One N2 molecule in amorphous ZrSiO4 was studied in transition-state theory on PBE0-D3(BJ) on r2SCAN+rVV10 geometries (remark: not checked against measurements; a learned potential made the glass; uncertain by an order of magnitude or more; a real film may be far more permeable; in some cells what the saddle joins is unconfirmed, or the barrier is only a lower bound for its path), where its log10 of the permeability coefficient in mol/(m·s·Pa) at infinite dilution and 25 °C, median over 5 simulation cells equals -56.8, its log10 of the permeability coefficient in mol/(m·s·Pa) at infinite dilution and 200 °C, median over 5 simulation cells equals -41.6, its log10 of the permeability coefficient in mol/(m·s·Pa) at infinite dilution and 400 °C, median over 5 simulation cells equals -33.9 and its log10 of the permeability coefficient in mol/(m·s·Pa) at infinite dilution and 900 °C, median over 5 simulation cells equals -26.0.

Within TASK, an O-vacancy–N complex near the interface of non-crystalline Al$_2$O$_3$ on ZnO(11-20) (z = 0.5 Å into ZnO, with z = 0 at interface 1) (remark: one site in one model; a metastable level in HSE06; the defect moves or rebonds away from this site; an unsure charge correction; its depth differs with its charge; the same calculation in HSE06 missed its lab check) is found to have a +5/+4 CTL relative to the ZnO VBM of 0.06 eV.

Within PBEsol on HSE06 geometries, Mg on the Si site complexed with B on the Si site in 4H-silicon carbide (4H polytype, charge -1, spin 1, on the quasi-cubic site of Si and the quasi-cubic site of Si, about C1 symmetry, nucleus: Si with 4 C at 1.87 to 1.91 Å, 1.89 Å from the atom with the most spin) (remark: the ground state is unsure; the isotropic part lacks core polarization) is found to have an isotropic part of the ²⁹Si hyperfine tensor of 10.6 MHz and a ²⁹Si dipolar hyperfine coupling T (A∥ = a$_{iso}$ + 2T) of -0.38 MHz.

monoclinic (P21/c) Hf0.5Zr0.5O2 with Sr on 6.25% of the cation sites and W on 6.25% of the cation sites (stress-free, one quasi-random Hf14Zr14Sr2W2O64 cell) was studied in r²SCAN (remark: not checked against measurements), where its mean optical dielectric constant equals 4.77.